According to HSE06 on r²SCAN geometries, a Ga atom (bonded to 4 O; 2.86 Å from the defect) at interstitial H (charge -1; as a hydroxyl; nearest metals In at 2.6 Å, Ga at 2.6 Å, In at 2.6 Å, Ga at 2.9 Å and Ga at 3.3 Å) in amorphous In-Ga-Zn oxide (In:Ga:Zn = 1:2:1) (remark: such values missed their lab check; a learned potential made the glass; metals trap two of the electrons, and in HSE06 such forms are almost never as stable as charge +1; includes a lasting rearrangement of the glass) has a C_Q(⁷¹Ga) of 8.6 MHz.
At the r2SCAN meta-GGA level, a Ga atom (bonded to 5 O; 3.71 Å from the defect) at an O vacancy holding two H (charge 0; as two H on metals; the missing O was bonded to 1 In and 2 Ga; nearest metals Ga at 1.9 Å, Ga at 2.0 Å, In at 2.2 Å, In at 3.2 Å and Ga at 3.2 Å) in In-Ga-O in the amorphous phase (In:Ga at. ratio 1:1) (remark: such values missed their lab check; a learned potential made the glass) shows a C_Q(⁷¹Ga) of 16.5 MHz and an asymmetry parameter of the nuclear quadrupole interaction of 0.09.